- VWSi4 (Cmmm), on the lattice of TaWSi4: PBEsol dimensionless electron–phonon coupling λel-ph 0.199, electron mean free path λ (300 K) 11.02 nm